Calculated properties

Crystal & Space group & Method & Result \\
\hline
ordered SnSe$_{1.25}$S$_{0.75}$ & Pm & r2SCAN+rVV10 & formation energy -0.49 eV per atom \\
TiHg & P4/nmm & r2SCAN+SOC & total magnetic moment per atom 0.25 μ_B/atom \\